[r2SCAN] yttrium tin sulfide Y6SnS4 (Cmcm, #63): states at the Fermi level per eV per atom of its element (Y 4d) = 0.62, states at the Fermi level per eV per atom of its element (Sn 5s) = 0.007, states at the Fermi level per eV per atom of its element (Sn 5p) = 0.16, states at the Fermi level per eV per atom of its element (S 3p) = 0.055
[r2SCAN] intermetallic CoAuAl2 (P4/mmm, #123): quadrupole coupling size (Al) = 0.657 MHz, highest NQR line (Al) = 0.197 MHz
[r2SCAN] Si3C (P-4m2, #115): resistivity times mean free path along worst axis = 150 ×10⁻¹⁶ Ω m²
[r2SCAN] Al3Au2IrTi2Hf (Amm2, #38): absorption of a small sphere in water (400 to 700 nm) = 15 μm²/μm³, absorption of a small sphere in water (700 to 1350 nm) = 4.4 μm²/μm³
[r²SCAN+rVV10] C14H13ClN2PdS (P-1): hole mass (at 10° from [1−10]) = 3.4 m_e, hole mass (at 2° from [110]) = 14 m_e, hole mass (at 3° from the normal to the ab plane) = 35 m_e
[r2SCAN] intermetallic LaAu4In2 (I4/mmm, #139): nearest neighbours (Au–Au) = 2.80 Å, nearest neighbours (In–In) = 2.87 Å, nearest neighbours (La–Au) = 3.10 Å
[r2SCAN] intermetallic Ba2LaRh (R3m, #160): mean interband ε2 from 800 to 2500 nm = 25
[r2SCAN] C8H10N14O4 (P-1, #2): r2SCAN gap without the coupling = 2.10 eV
[r²SCAN+rVV10] zirconium tin selenide ZrSn2Se4 (Pbam, #55): shear modulus = 11.7 GPa, Young's modulus = 29.7 GPa, Poisson ratio = 0.27, density = 5.37 g/cm³, hydrostatic bulk modulus = 18.7 GPa, universal anisotropy index = 2.6
[r2SCAN] Y2MgRu (P4/mmm), 99Ru Mössbauer spectrum: isomer shift against Ru metal (Ru) = -0.07 mm/s, quadrupole coupling (Ru) = 0.29 mm/s, field gradient Vzz (Ru) = 3.80 ×10²¹ V/m², field gradient's asymmetry (Ru) = 0.00
[r2SCAN] Ag5Al3 (C2/m): elastic constant (C46) = 4.0 GPa
[r2SCAN] intermetallic La2Ag3Sn2 (C2/m, #12): colour CIELAB (L*) = 76, colour CIELAB (a*) = -2, colour CIELAB (b*) = 2, colour CIELAB (C*) = 3
[r2SCAN] zirconium zinc carbide Zr3ZnC2 (P6_3/mmc, #194): mean Bader basin volume (Zr) = 13.5 Å³, mean Bader basin volume (Zn) = 25.0 Å³, mean Bader basin volume (C) = 14.7 Å³
[r²SCAN+U+rVV10] cesium manganese indium chloride Cs2MnInCl6 (R-3m, #166): formation energy = -1.81 eV per atom
[r2SCAN] thallium nickel uranium sulfide Tl2Ni2US4 (C2/m, #12): site moments (Ni) = 0.79 μB, site moments (U) = -1.80 μB
[r²SCAN+U+rVV10] C10H28Co2N2O18 (P-1, #2): bulk modulus = 29 GPa